DFT results

We ran HSE06 hybrid DFT on P21/c monoclinic Hf$_{0.5}$Zr$_{0.5}$O$_2$ with 6.25% Al and 6.25% Ga cation-site substitution and 3.12% compensating O-site vacancies (unstressed, disorder represented by a single Hf$_{14}$Zr$_{14}$Al$_2$Ga$_2$O$_{62}$ quasirandom cell) and found that its mean static relative permittivity at constant strain is 17.9, its ε$_{min}$^S (static, smallest principal value) is 15.9, its intermediate principal static κ at fixed strain is 18.3 and its maximum principal value of the clamped static dielectric tensor (constant strain) is 19.5.
We ran r2SCAN+rVV10 with PBEsol's Born charges and ε∞ on rutile TiO2 ((001) film clamped to the lattice of RhO2, space group P42/mnm, the ideal rutile cell's axes a ≤ b, single domain at 0 K and fixed strain) (remark: this method missed its lab check; undoped rutile TiO2 comes out much too soft) and found that its average static dielectric constant is 190, its out-of-plane static κ is 251, its a-axis static dielectric constant is 160, its static permittivity in the b direction is 160 and its c-axis static κ is 251.
We ran DFT (PBEsol) on tetragonal (P42/nmc) ZrO$_2$:Ba with Ba at a cation-site fraction of 3.12% and compensating V_O at an O-site fraction of 1.56% (+2% biaxial strain relative to the polar phase's (111) plane, lowest-energy orientation for this phase, one Zr$_{31}$BaO$_{63}$ SQS cell) (remark: the same calculation in r2SCAN+rVV10 missed its lab check; the tetragonal cell is distorted, and is tetragonal only on average) and found that its mean static relative permittivity at constant strain is 42.4, its static ε$_{zz}$ at fixed strain, z along the film normal and the fourfold axis at about 55° to z is 32.8, its ε$_{min}$^S (static, smallest principal value) is 25.6, its intermediate principal static κ at fixed strain is 34.1 and its maximum principal value of the clamped static dielectric tensor (constant strain) is 67.5.
We ran HSE06 hybrid DFT on tetragonal (P42/nmc) HfO$_2$:Mn with Mn at a cation-site fraction of 9.38% and compensating V_O at an O-site fraction of 4.69% (unstressed, disorder represented by a single Hf$_{29}$Mn$_3$O$_{61}$ quasirandom cell) (remark: the same calculation in r2SCAN+rVV10 missed its lab check; the tetragonal cell is distorted, and is tetragonal only on average) and found that its mean static relative permittivity at constant strain is 24.0, its ε$_{min}$^S (static, smallest principal value) is 22.8, its intermediate principal static κ at fixed strain is 24.3 and its maximum principal value of the clamped static dielectric tensor (constant strain) is 25.0.